1. Au5Ag4Zn4 (#2), neutral Ag-on-Au antisite (Ag_Au) (next to 3 Ag, 4 Au and 5 Zn), relative to the pure elements, supercell of 26 atoms: AM05 (remark: doubtful: it includes the strain energy of another functional's geometry) defect formation enthalpy ΔH_f 0.21 eV
2. CsHg2InTe4 (#23), neutral Cs monovacancy (V_Cs), 32-atom supercell: r²SCAN mean radial shift ⟨Δr⟩ of the defect's first neighbours (negative if inward) -0.025 Å, largest displacement magnitude among host-lattice atoms 0.055 Å
3. Ba3Sr (Cmcm), (001) surface, 13.7 Å film: HSE (remark: doubtful: it includes the strain energy of another functional's geometry) surface energy σ 0.32 J/m²
4. Ta2TiSiC4 (#156), (11-20) face, slab thickness = 8.2 Å: r²SCAN+SOC density of states within about 0.2 eV of the Fermi energy 0.372 states/eV per atom
5. Pt2Ni2GeSi (#99), neutral Ge-on-Ni antisite (Ge_Ni), relative to the pure elements, supercell of 24 atoms: r²SCAN defect formation enthalpy ΔH_f 3.70 eV
6. NaAgF2 (#194), neutral F monovacancy (V_F), relative to the pure elements, supercell of 32 atoms: GGA-PBEsol defect formation enthalpy ΔH_f 3.60 eV
7. NaBi2TaO6 (#146), neutral Ta monovacancy (V_Ta), relative to the pure elements, supercell of 40 atoms: GGA-PBEsol (remark: doubtful) defect formation enthalpy ΔH_f 12.89 eV
8. BaReF6 (#166), (11-20) face, slab thickness = 3.7 Å: r²SCAN+rVV10 electron affinity (EA) 3.22 eV
9. Sr3Au2Pb4 (#12): SOGGA density of states within about 0.4 eV of the Fermi energy 0.412 states/eV per atom
10. Zr5Sn3 (P63/mcm), Cd substituting for Sn, 1 in 12: r²SCAN density of states within about 0.4 eV of the Fermi energy 0.586 states/eV per atom
11. BiSO3F (#11): SevenNet-0 (machine-learned potential) shear modulus (VRH average) 19.94 GPa, E_VRH 51.84 GPa, Poisson's ratio from the Hill-averaged bulk and shear moduli 0.300, aggregate compressional wave velocity V_P 3.804 km/s, transverse sound velocity v_t of the polycrystalline aggregate 2.033 km/s, elastic-constant Debye temperature T_D 259.6 K
12. Nb3Au2 (I4/mmm): vdW-DF-cx density of states within about 0.4 eV of the Fermi energy 0.652 states/eV per atom
13. CsSnBi (P63mc): vdW-DF-C09 formation enthalpy -0.43 eV per atom
14. Y4Ir2Pd (#166), (0001) face, slab thickness = 15.6 Å: rMS-RPBEl (remark: doubtful: it includes the strain energy of another functional's geometry) surface energy σ 0.88 J/m²
15. AgBiSTe (#129): r²SCAN volume per atom 25.9 Å3/atom
16. Au2Sb (#194): r²SCAN+D3(BJ) density of states within about 0.4 eV of the Fermi energy 0.359 states/eV per atom
17. Mg2NiGa8 (Cmmm), Al substituting for Ga (site 2 of 3), 1 in 24: GGA-PBEsol substitution energy E_sub 0.10 eV
18. ScNi2Al2 (#129), (1 0 0) face, slab thickness = 5.7 Å: SevenNet-0 (machine-learned potential) surface energy σ 1.41 J/m²
19. L12 Ni3Fe (Pm-3m), Rh substituting for Ni, 1 in 24: r²SCAN (remark: doubtful) total magnetic moment per cell 42.05 Bohr magnetons
20. AlOCl, neutral O vacancy in a sheet, 24-atom cell: GGA-PBEsol electron affinity (EA) 4.14 eV
21. monoclinic Pt3Si, Ir on the Pt site (Ir_Pt) (site 2 of 3), 1/24 substitution: r²SCAN substitution energy E_sub 0.50 eV
22. Ti2IrRh9 (#123), neutral Ti-on-Ir antisite (Ti_Ir), relative to the pure elements, supercell of 48 atoms: GGA-PBEsol (remark: doubtful) defect formation enthalpy ΔH_f -2.68 eV
23. La2Sc3 (R-3m): HSEsol computed electronic band gap 0.00 eV
24. LiBaP (P63/mmc), (11-20) surface, 11.2 Å film: HSE computed lowest direct bandgap 1.310 eV